TaBe (Cmcm), (021) surface by r2SCAN -> work function 5.0 eV
Ta$_2$Al$_2$Zn$_3$CaO$_{12}$ (Pn-3), neutral O vacancy by r2SCAN -> ΔM$_{tot}$ per vacancy 0.00 Bohr magnetons
dinickel boride (211) (I4/mcm), slab: large by r2SCAN -> ΔE_N* (r2SCAN) -0.63 eV, ΔE_O* (r2SCAN) -0.65 eV, r²SCAN adsorption energy difference ΔE_N* − ΔE_O* 0.02 eV
Ga$_2$Ru$_4$CsSb$_2$ (P4/mmm) by PBEsol -> ΔE$_f$ -0.1 eV per atom